Computed values

Task: estimate the DFT-r2SCAN result for Ga2 N1 P1 (R-3m) (on the lattice of Al2NP).
Answer: average DOS within approximately ±0.2 eV of the Fermi level 0.223 states/eV per atom and average Fermi velocity 9.655 10⁵ m/s